DFT (r2SCAN) predicts that the Ca₂Ta₂O₇(110) surface (space group C2/m, monoclinic) (16.3 Å film) has a computed E_gap of 4.61 eV.

DFT (PBEsol) predicts that Ta₂RhCo (space group Pmmm, orthorhombic) has an elastic-constant Debye temperature TD of 263.1 K.

DFT (r2SCAN) gives Zr₂TiIr₂RhIn₃ (space group Amm2, orthorhombic) a cell volume per atom of 18.2 A^3/atom.

r²SCAN+rVV10 predicts that a Ge substitutional on Se in 1T-TiSe₂ (1 in 18) has a density of states within about 0.4 eV of the Fermi energy of 0.371 states/eV per atom.

DFT (r2SCAN) predicts that a Sb substitutional on Sn in SnPtS₂Se₂ (space group C2, monoclinic) (1 in 4) has an a-axis lattice constant of 8.312 Å, a lattice parameter b of 8.693 Å, a c lattice constant of 5.058 Å, an average bond length at the dopant site (6 nearest neighbors) of 2.920 Å and a change in average atomic volume of 0.216 %.

DFT (PBEsol) predicts that PtAu₄Ag (space group Cmc2₁, orthorhombic) has a bulk modulus B of 180 GPa.

BLYP gives the Sc₂NbZn(110) surface (space group P4/mmm, tetragonal) (4.3 Å film) a density of states within about 0.2 eV of the Fermi energy of 1.047 states/eV per atom.

DFT (LDA) predicts that a neutral O interstitial in Pb4S3Se (space group Cmmm) (32-atom cell, from the pure elements) (remark: doubtful: it includes the strain energy of another functional's geometry) has a formation energy of -1.09 eV.